First-principles data

- CdZn3Se4 [P-43m], Na on Cd's site: r²SCAN, against HSE06's band edges E_A − E_V 0.34 eV, depth of the defect's deepest level from the nearer band edge 0.34 eV
- AlN, Zn substitutional on Al (Zn_Al): r²SCAN, against HSE06's band edges E_A − E_V 1.31 eV, depth of the defect's deepest level from the nearer band edge 1.31 eV